* O_3≡Si• defect near the SiO<sub>2</sub>/Si(001) interface (model 4), 3.8 Å into the a-SiO<sub>2</sub> from interface 1: HSE06 (remark: one site in one model; one charge is only metastable; this method missed its lab check) thermodynamic charge-state transition energy (+1/0) from the top of the silicon valence band 1.26 eV, thermodynamic charge-state transition energy (0/-1) from the top of the silicon valence band 2.09 eV
* O vacancy near the interface of HfO<sub>2</sub>/SiO<sub>2</sub> on the (110) surface of Si, 2.2 Å into the amorphous SiO2 from interface 2, the first interface of SiO2 with HfO2, at a site bonded to 1 Hf + 1 Si: HISS (remark: one site in one model; one charge is only metastable; the same calculation in HSE06 missed its lab check) thermodynamic charge-state transition energy (+2/+1) from the top of the silicon valence band -0.96 eV, thermodynamic charge-state transition energy (+1/0) from the top of the silicon valence band -0.44 eV
* interstitial H near the Si<sub>3</sub>N<sub>4</sub>/Si(001) interface, d = 1.6 Å into Si from interface 2, 2-fold Si coordination for q = +1, 1-fold for q = -1: r²SCAN (remark: one site in one model; a metastable level in HSE06; the same calculation in HSE06 missed its lab check) thermodynamic charge-state transition energy (0/-1) from the top of the silicon valence band 0.74 eV